Computed values

formula & case & functional & remark & core-level C 1s binding-energy shift (relative to C bonded to H, 2 C and Hf in gaseous Hf(MeCp)2Me(OMe), 1.42, 1.42 and 2.50 Å from its heavy neighbours) [eV] \\
\hline
SiO$_{2}$(101) (α-cristobalite, single SiOH: 4.9 nm⁻²) & C atom (in C12H15Hf; bonded to H, 2 C and Hf; one of 8 alike) of the adsorbed product of the step O-Hf(MeCp)2(OMe)* → O-HfH(MeCp)2* + H2C=O (earlier: Hf(MeCp)2Me(OMe) binds at O-H and loses Me as CH4), adsorbate coverage of 0.61 per nm² & HSE06 ΔSCF on r2SCAN+rVV10 geometries & not checked against measurements; the product may have lower forms & 0.46 \\